ScAlBr6 (P312)
functional: r²SCAN+rVV10
theoretical energy gap: 3.23 eV

Cs2 S5 Sn2 (C2/c, #15)
functional: HSE06
theoretical energy gap: 2.98 eV

Cl3 Rb1 Sn1 (P21/c, #14)
functional: HSE06
theoretical energy gap: 3.56 eV

Na1 S2 Th1 (R-3m, #166)
functional: r²SCAN+rVV10
theoretical energy gap: 0.00 eV

monoclinic RbTaO3 (C2/m, #12)
functional: HSE06
theoretical energy gap: 5.18 eV

Ba4AlSi3 (Amm2)
functional: r²SCAN
theoretical energy gap: 0.00 eV

Ge1 Mg1 Se4 Zn1 (I-4, #82)
functional: r²SCAN+rVV10
theoretical energy gap: 2.26 eV

F6 Ra2 Sr1 (Immm, #71)
functional: HSE06
theoretical energy gap: 7.97 eV

Hg3RhSe2F5 (C2/m)
functional: HSE06
theoretical energy gap: 1.58 eV

AuRhS2 (C2/m)
functional: r²SCAN
theoretical energy gap: 0.45 eV

Ra2AcTaO6 (R-3)
functional: DD-r²SCANH with spin-orbit coupling
theoretical energy gap: 5.98 eV

Ba2 Hg1 O3 (R-3m, #166)
functional: HSE06
theoretical energy gap: 3.48 eV